First-principles data

Q: What does r2SCAN with HSE06 band edges give for a fluorine-on-oxygen substitution in Zn2As2O7 in C2/c (8f (0.05, 0.35, 0.44))?
A: The (1+/1−) level relative to the valence band maximum is 2.62 eV and the (1+/1−) level's depth below the conduction band minimum is 1.58 eV.

Task: estimate the r2SCAN with HSE06 band edges result for a bromine interstitial in LiSr2(CN2)Br3 in Fd-3m.
Answer: (1+/0) level relative to the valence band maximum 1.22 eV, (1+/0) level's depth below the conduction band minimum 4.00 eV, (0/1−) level relative to the valence band maximum 1.22 eV and (0/1−) level's depth below the conduction band minimum 4.00 eV

Task: estimate the HSE06 result for a niobium-on-titanium substitution in LiNbO3-type MgTiO3 in R3c.
Answer: (1+/0) level relative to the valence band maximum 4.40 eV and (1+/0) level's depth below the conduction band minimum 0.71 eV

Q: What does DD-RSH-CAM give for a sulfur-site vacancy in Tl3Cu3Ta2S8 in C2 (4c lattice site at (0.17, 1.0, 0.93) in reduced coordinates) (remark: further charges may be stable)?
A: The (1−/2−) level relative to the valence band maximum is 2.91 eV and the (1−/2−) level's depth below the conduction band minimum is 0.19 eV.

Task: estimate the PBE0 result for a complex of an oxygen-site vacancy and a hafnium-site vacancy in monoclinic HfO2 in P21/c.
Answer: (2−/3−) level relative to the valence band maximum 5.53 eV

Q: What does HSE06 give for a germanium interstitial in Sr7GeN6 in Pbcn?
A: The (4+/2+) level relative to the valence band maximum is 0.44 eV, the (4+/2+) level's depth below the conduction band minimum is 1.71 eV, the (2+/1+) level relative to the valence band maximum is 1.27 eV and the (2+/1+) level's depth below the conduction band minimum is 0.88 eV.

Q: What does r2SCAN with HSE06 band edges give for an oxygen-site vacancy in ZnO in P63mc (Wyck. 2b, frac. coords. 1/3 2/3 0.29) (remark: further charges may be stable)?
A: The (2+/0) level relative to the valence band maximum is 1.46 eV and the (2+/0) level's depth below the conduction band minimum is 0.98 eV.

Task: estimate the HSE06 result for F vacancy in Sn(PF6)F in P1 (site 1a at 0.54 0.92 0.87) (remark: further charges may be stable).
Answer: (1+/1−) level relative to the valence band maximum 4.14 eV and (1+/1−) level's depth below the conduction band minimum 2.10 eV